[rev-vdW-DF2] iodine adatom on PF3-precovered rhodium (111) (3.0 × 10¹⁴ PF3 per cm²), 1.01 nm² cell (remark: this method missed its lab check on clean surfaces): adsorption energy E_ads (negative = bound) = -3.38 eV, adsorption energy difference from the bare surface (positive if weaker) = 0.02 eV
[transition-state theory on r2SCAN+rVV10] a-HfSiO4, reaction Si-O + NH3 → Si-NH2 + H-O of one molecule with one Si-O bond, at one 1.6 Å bond picked for a low transition state, with the attacked Si bonded to 4 O, and the leaving O to 2 Si at an angle of 130° to the bond (remark: not checked against measurements; a learned potential made the glass; other bonds change too; the search is unsure in glasses with a metal; the attacked bond doesn't fully break; no tunnelling or back reaction): log₁₀ of the pseudo-first-order rate constant per bond in s⁻¹, in equilibrium with gas at 1 bar and 400 °C = 2.6, log₁₀ of the pseudo-first-order rate constant per bond in s⁻¹, in equilibrium with gas at 1 bar and 900 °C = 4.4
[r2SCAN] beta-gallium(III) oxide (C2/m), titanium atom occupying a gallium lattice site neighboring an oxygen vacancy defect, on the Ga site with 6 O neighbours at a mean 2.00 Å and the O site with 4 Ga neighbours at a mean 2.01 Å, net spin 1 μB at charge +2 and 0 μB at charge +1, in a metastable form at charge +1 (remark: one charge is never the lowest (negative U); it has rearranged away from the named sites; the pair isn't bound at some charges): ΔQ (+2/+1) = 12.33 amu^½ Å, largest shift in atomic position between the relaxed +2 and +1 charge states = 1.37 Å
[LC-ωPBE-D3(BJ)/SMD//B3LYP-D4] aqueous reaction Si(CH3)3(OSi(OH)3) + H3PO4 → Si(OH)(CH3)3 + Si(OH)3(OP(O)(OH)2), undissociated molecules at 1 mol/L in pure water, no explicit solvent (remark: checked against only a few measurements): Gibbs free energy of reaction at 25 °C = 14.1 kJ/mol
[HSE06 ΔSCF on r2SCAN geometries] InGaZnO4 (P2/m), Sb on Ga's site, Ga and Zn ordered in rows, charge 0, atom: Sb with 5 O at 2.02 to 2.26 Å, part of the defect (remark: such values missed their lab check, which had only other elements): Sb 3d core-level binding energy shift relative to substitutional Sb on the Ga site in charge state +2 = -2.47 eV
[PBE0-D3(BJ)//ωB97X-D3(BJ)] reactant complex of the gas-phase ligand exchange PtH2(CH3)Cp + AlH3 → PtH3Cp + AlH2(CH3), singlet (remark: not checked against measurements): enthalpy at 298 K with respect to the infinitely separated reactants = -58.3 kJ/mol
[r2SCAN] non-crystalline In-Zn oxide of metal composition In:Zn = 1:2, Zn atom (bonded to 4 O at 1.90 to 2.02 Å), defect-free, quenched sample 6 (remark: such values missed their lab check; a learned potential made the glass): zinc-67 quadrupolar coupling C_Q = 21.6 MHz, EFG asymmetry parameter η = 0.56
[ωB97X-D3(BJ)] the gas-phase protolysis Ru(Me-amd)2(CO)2 + (CH3)3CNH2 → Ru((CH3)3CNH)(Me-amd)(CO)2 + HMe-amd, HMe-amd: N,N'-dimethylacetamidine, Me-amd: N,N'-dimethylacetamidinate: R_Ru–N (reacting bond in reactant 1) = 2.09 Å, MBO(Ru–N) for the reacting bond in the first reactant = 1.02, Ru partial charge in the first reactant (Hirshfeld scheme) = 0.42 e, internuclear distance of the reacting H–N bond in the second reactant = 1.02 Å, Mayer bond order (MBO) of the reactive H–N bond in the second reactant = 0.99